Computed values

Q: What does DFT (PBEsol) give for an atomically thin sheet of GeSb2SeTe3 (-1% uniaxial strain along a shortest lattice vector) (remark: doubtful: the gap is so narrow that the bands may be inverted)?
A: The me* is 0.10 m₀.